Computed values

Calculations on the W(100) slab with a single Pt-for-W substitution at 1.5 Å depth with BEEF-vdW on rescaled rev-vdW-DF2 geometries (remark: the same calculation in rev-vdW-DF2 missed its lab check on pure metals) yield a substitution energy of Pt for W relative to bulk Pt and bulk W of 0.47 eV and a ΔE_seg (this site minus the equivalent site at 4.6 Å depth) of -0.38 eV.
With r2SCAN+rVV10 on rescaled rev-vdW-DF2 geometries, we obtain for Ni/Si-terminated NiSi(010) with one Ni atom 0.1 Å below the surface replaced by Ti (axes b < a < c, Ti relaxes off the site) (remark: the same calculation in rev-vdW-DF2 missed its lab check on pure metals) a Ti_Ni defect formation energy (μ_Ti from solid Ti, μ_Ni from ferromagnetic bulk Ni) of 0.02 eV and a ΔE_seg (this site minus the equivalent site at 5.0 Å depth) of -1.49 eV.
Calculations on Ru_Si in WSi₂(112) (tetragonal phase, Si termination, depth 2.5 Å) with BEEF-vdW on rescaled rev-vdW-DF2 geometries (remark: the same calculation in rev-vdW-DF2 missed its lab check on pure metals) yield a substitution energy of Ru for Si relative to bulk Ru and bulk Si of 1.79 eV and a ΔE_seg (this site minus the equivalent site at 4.4 Å depth) of -0.60 eV.
With BEEF-vdW on rescaled rev-vdW-DF2 geometries, we obtain for a substitutional arsenic impurity on a host site 0.7 Å below the stepped (211) face of rhodium (remark: the same calculation in rev-vdW-DF2 missed its lab check on pure metals) an E_subst for As replacing Rh, with μ(As) = E(AsH₃, gas) − (3/2)E(H₂, gas) and μ(Rh) = E(solid Rh) per atom of -2.20 eV and a ΔE_seg (this site minus the equivalent site at 4.5 Å depth) of -1.46 eV.
Calculations on substitutional Ti at the Ni site 2.1 Å below the Al/Ni-terminated NiAl(110) surface with BEEF-vdW on rescaled rev-vdW-DF2 geometries (remark: the same calculation in rev-vdW-DF2 missed its lab check on pure metals) yield a Ti_Ni defect formation energy (μ_Ti from solid Ti, μ_Ni from ferromagnetic bulk Ni) of 1.41 eV and a ΔE_seg (this site minus the equivalent site at 4.2 Å depth) of -0.17 eV.
With rev-vdW-DF2, we obtain for the Mo(100) slab with a single Ta-for-Mo substitution at 4.6 Å depth (remark: this method missed its lab check on pure metals) a substitution energy of Ta for Mo relative to bulk Ta and bulk Mo of -0.32 eV.
With r2SCAN+rVV10 on rescaled rev-vdW-DF2 geometries, we obtain for Co/Si-terminated CoSi(100) with one Co atom 3.0 Å below the surface replaced by Hf (remark: the same calculation in rev-vdW-DF2 missed its lab check on pure metals; the slab may have a lower magnetic state; the clean slab may be magnetic) a Hf_Co defect formation energy (μ_Hf from solid Hf, μ_Co from ferromagnetic bulk Co) of 1.65 eV.
Calculations on Al(111) with one top-layer Al atom replaced by Mo with BEEF-vdW on rescaled rev-vdW-DF2 geometries (remark: the same calculation in rev-vdW-DF2 missed its lab check on pure metals) yield a substitution energy of Mo for Al relative to bulk Mo and bulk Al of -0.23 eV and a ΔE_seg (this site minus the equivalent site at 4.7 Å depth) of 0.73 eV.
With RPBE on rescaled rev-vdW-DF2 geometries, we obtain for the Pd(100) slab with a single Mo-for-Pd substitution at 1.9 Å depth (remark: the same calculation in rev-vdW-DF2 missed its lab check on pure metals) a substitution energy of Mo for Pd relative to bulk Mo and bulk Pd of -1.27 eV and a ΔE_seg (this site minus the equivalent site at 3.9 Å depth) of -0.11 eV.
Calculations on Cu in place of one Si atom 4.2 Å below the Ru/Si-terminated CsCl-type RuSi(110) surface with rev-vdW-DF2 (remark: this method missed its lab check on pure metals) yield a substitution energy of Cu for Si relative to bulk Cu and bulk Si of 1.40 eV.
With rev-vdW-DF2, we obtain for O substituting for one Al atom in the outermost atomic layer of Al-terminated Al₃Ti(110) (O relaxes off the site) (remark: this method missed its lab check on pure metals) an O_Al defect formation energy with chemical potentials from gas-phase H₂O minus H₂ for O and the elemental solid for Al of -0.50 eV and a ΔE_seg (this site minus the equivalent site at 5.4 Å depth) of -1.86 eV.
With rev-vdW-DF2, we obtain for Al substituting for one Si atom in the outermost atomic layer of Si-terminated NbSi₂(101̄2) (remark: this method missed its lab check on pure metals) a substitution energy of Al for Si relative to bulk Al and bulk Si of 0.56 eV and a ΔE_seg (this site minus the equivalent site at 4.1 Å depth) of 0.21 eV.